Computed values

Q: What does r2SCAN meta-GGA give for CrCo3Ni2 (space group C2/m)?
A: The states at the Fermi level is 0.72 per eV per atom.

Task: estimate the r2SCAN meta-GGA result for cubic Zn16Al13 intermetallic (space group No. 217).
Answer: states at the Fermi level 0.26 per eV per atom

Q: What does r2SCAN meta-GGA give for Ag2Mg2F7 (space group Fd-3m)?
A: The states at the Fermi level is 0.22 per eV per atom.

Task: estimate the r2SCAN meta-GGA result for tetragonal NbVPd2 intermetallic (space group No. 123).
Answer: states at the Fermi level 1.03 per eV per atom

Q: What does r2SCAN meta-GGA give for Hf2Pd (space group Fd-3m)?
A: The states at the Fermi level is 1.04 per eV per atom.

Task: estimate the r2SCAN meta-GGA result for rhombohedral calcium iridium silicide CaIr3Si7 (space group No. 167).
Answer: states at the Fermi level 0.24 per eV per atom

Q: What does r2SCAN meta-GGA give for orthorhombic calcium palladium zinc silicide CaPdZn2Si (space group No. 44)?
A: The states at the Fermi level is 0.46 per eV per atom.

Q: What does r²SCAN+rVV10 give for monoclinic Ba8Rh2Au intermetallic (space group No. 12)?
A: The states at the Fermi level is 0.60 per eV per atom.

Task: estimate the r2SCAN meta-GGA result for V3WRu2 (space group P4/mmm).
Answer: states at the Fermi level 0.73 per eV per atom

Q: What does r2SCAN meta-GGA give for tetragonal barium palladium indium silicide BaPdIn2Si (space group No. 107)?
A: The states at the Fermi level is 0.42 per eV per atom.

Q: What does r2SCAN meta-GGA give for La5AuSn2 (space group Pbam)?
A: The states at the Fermi level is 0.61 per eV per atom.

Q: What does r2SCAN meta-GGA give for orthorhombic magnesium nickel silicide Mg3Ni6Si5 (space group No. 59)?
A: The states at the Fermi level is 0.50 per eV per atom.

Q: What does r2SCAN meta-GGA give for Fe3Co3Ga2 (space group Pmmm)?
A: The states at the Fermi level is 0.36 per eV per atom.

Task: estimate the r2SCAN meta-GGA result for tetragonal TiCuZn intermetallic (space group No. 129).
Answer: states at the Fermi level 0.29 per eV per atom

Q: What does r2SCAN meta-GGA give for rhombohedral Co3Cu intermetallic (space group No. 166)?
A: The states at the Fermi level is 0.70 per eV per atom.

Task: estimate the r2SCAN meta-GGA result for tetragonal lanthanum cobalt nickel phosphide La2CoNi3P4 (space group No. 115).
Answer: states at the Fermi level 0.27 per eV per atom